| Formula | Space group | Theory | Result |
|---|---|---|---|
| Na2Mn(NH2)4 | #14 | r2SCAN shifted to the HSE06 gap | refractive index at long wavelengths 1.66; electronic permittivity 2.75; refractive index at 589 nm 1.69; birefringence at long wavelengths 0.034; birefringence at 589 nm 0.049; Abbe number 23 |
| Li2MnNpCl8 | #10 | r2SCAN+U+rVV10 shifted to the HSE06 gap | refractive index at 589 nm (at 36° from a) 1.85; refractive index at 589 nm (along b) 1.90; refractive index at 589 nm (at 40° from c) 1.91 |